InGaNAs (Pm) (+0.5% biaxial strain in the (001) plane) was studied in DFT (PBE), where its volume equals 19.7 Å³ per atom.

Within MACE-MPA-0 (machine-learned potential), HfZr7N8 (C2/m) is found to have a volume of 12.2 Å³ per atom.

Within DFT (PBEsol), In3GaSe4 (I422) (on the lattice of In3GaS4) is found to have a mean distance to the nearest neighbour of 2.747 Å and a mean distance from the Se site to its 2 nearest neighbours of 2.601 Å.

Within DFT (LDA), hexagonal ordered Ge<sub>0.5</sub>Si<sub>0.5</sub>C (P6<sub>3</sub>mc, no. 186) is found to have a calculated smallest direct gap of 3.578 eV.

Within DFT (PBEsol), cubic BiLi<sub>3</sub> (Fm-3m, no. 225) is found to have a shear modulus (Hill average) of 23.45 GPa, a Young's modulus (Hill average) of 55.81 GPa, an elastic constant C11 of 41.87 GPa, an elastic constant C12 of 24.05 GPa and an elastic constant C44 of 43.79 GPa.

Within PBE0, rhombohedral Bi<sub>2</sub>O<sub>6</sub>PbTi (R3, no. 146) (remark: doubtful: the k-points may have missed a band edge, or a crossing of bands) is found to have a calculated smallest direct gap of 4.129 eV.

Within MACE-MPA-0 (machine-learned potential), monoclinic ordered Pd<sub>2</sub>Ge<sub>0.5</sub>Si<sub>0.5</sub> (C2/m, no. 12) is found to have a volume of 15.2 Å³ per atom.

WC-type MoP (-1% [11-20] uniaxial strain) was studied in DFT (PBEsol), where its lattice constant c equals 3.178 Å, its density equals 7.496 g/cm³, its mean distance to the nearest neighbour equals 2.433 Å, its shortest distance from P to its first shell of neighbours equals 2.433 Å, its longest distance from P to its first shell of neighbours equals 2.439 Å and its mean transverse strain equals 0.251 %. Experimentally, unstrained MoP (WC type, hexagonal, P-6m2) has a = 3.23, c = 3.207 Å. Experimentally, unstrained MoP (hexagonal, P-6m2) has a density of 7.34 g/cm³ (298 K).

Within DFT (PBE), hexagonal Ge<sub>2</sub>Ni<sub>6</sub>Si (P-6, no. 174) is found to have a density of states within about 0.2 eV of the Fermi level of 0.426 states/eV per atom.

Within DFT (r2SCAN), orthorhombic Al<sub>2</sub>AsGaSb<sub>2</sub> (Imm2, no. 44) ((001) plane strained biaxially by +0.5%) is found to have a volume of 27.2 Å³ per atom.

orthorhombic CoK<sub>2</sub>O<sub>4</sub>Ti (Pmm2, no. 25) was studied in MACE-MPA-0 (machine-learned potential), where its lowest optical phonon at the zone centre (negative if imaginary) equals -393.4 cm⁻¹.

Within PBE+D3(BJ)-ATM, tetragonal Ba<sub>2</sub>O<sub>6</sub>SnZr (P4/mmm, no. 123) is found to have an elastic constant C33 of 289.3 GPa and an elastic constant C44 of 87.92 GPa.